Computed values

According to r²SCAN+U, Cu3VO6 in #36 has a largest atom-resolved magnetic moment of 0.70 μ_B, a magnetization of 0.00 T and an E(lowest non-FM order) − E(FM) of -1 meV per magnetic atom.
According to DFT-r2SCAN, LiYMg8 in #156 has a calculated band gap of 0.0 eV.
According to DFT-r2SCAN, NaLuMg6S8 in R3m has a lattice thermal conductivity along the most conductive direction at room temperature (BTE, r2SCAN) of 11.01 W/m·K.
According to DFT-r2SCAN, AlTi4N3 in P63/mmc has a formation energy of -1.6 eV per atom.
According to DFT-r2SCAN, WAl2 in #181 has a calculated band gap of 0.0 eV.
According to Meep, on r²SCAN+rVV10, Ru2TiSb in #139 has an image contrast of the mask's dense lines of 95.5 % and a mask's best-focus shift between two pitches of 6.5 nm.
According to r²SCAN+U, of the electrons alone, at long wavelengths, Ca7Cr4O16(PO4)2 in P1 has a RI of 1.731 and a linear birefringence of 0.026.
According to DFT-r2SCAN, ScMgTiB6 in #183 has a formation energy of -0.7 eV per atom.
At the r²SCAN+rVV10 level, AgPbBi3Te3 in Pm-3m shows a net magnetic moment μ of 0.0 μB per atom.
According to r²SCAN+rVV10, MgMoOs2 in #225 has a calculated density of 14.23 g/cm3, an energy above the lowest-energy combination of other phases of 117 meV per atom, an E_coh per atom of 6.19 eV per atom and a density of states at the Fermi level of 0.197 per eV per atom.
At the Slack's formula on r²SCAN+rVV10's elastic constants level, KNbSe2 in #194 shows a lattice thermal conductivity estimated with the Slack equation at room temperature of 9.7 W/m·K.
According to DFT-PBEsol, FeCo6Cu in #225 has a ρ_el-ph (T = 300 K, lowest-resistivity direction) of 3.89 micro-ohm cm, an average transport spin polarization P (phonon scattering only) of 92 %, an absolute value of the average spin polarisation of the phonon-limited current of 92 % and a max. current spin polarization P_max over all directions (e–ph scattering only) of 92 %.